Calculated properties

formula & space group & case & method & remark & result \\
\hline
TiPd2Zn3 & P4mm & Li substituting for Zn (next to 5 Pd, 1 Ti and 8 Zn), 1 in 12 & PBEsol & - & a-axis length 3.159 Å; unit-cell edge length c 8.546 Å; mean dopant-site bond length (CN = 14) 2.822 Å; relative change in volume per atom -0.252 % \\
Sr2SnO4 & P42/ncm, no. 138 & zirconium substituting for tin (Zr_Sn), 1-in-4 replacement & r2SCAN & - & a-axis length 5.793 Å; unit-cell edge length c 12.53 Å; mean dopant-site bond length (CN = 6) 2.082 Å; relative change in volume per atom 0.907 % \\
Na2Ba2UO2S4 & P-1 & Cl substituting for O, 1 in 6 & DD-r2SCANH & doubtful & computed widest DOS gap near the Fermi level EF 3.001 eV \\
Nb2Cu & P4/nmm & (100) surface, 8.1 Å film & HSE06 & - & computed band-gap energy 0.00 eV \\